Computed values

Within r²SCAN, the Li_Mg defect in tetragonal MgYSn₂ (#123) (site fraction 1/8) is found to have a density of states within about 0.4 eV of the Fermi level of 0.449 states/eV per atom.
Within HSE06, the N_C defect (next to 6 Ta) in monoclinic Zr₂Ta₂MoC₅ (#12) (site fraction 1/15) is found to have a density of states within about 0.4 eV of the Fermi level of 0.167 states/eV per atom.
Within HSE06, InSn2Se4 (I-42d) is found to have a density of states within about 0.4 eV of the Fermi level of 0.230 states/eV per atom.
Within WC, NiAs-type SnCu (#194) is found to have a density of states within about 0.4 eV of the Fermi level of 0.338 states/eV per atom.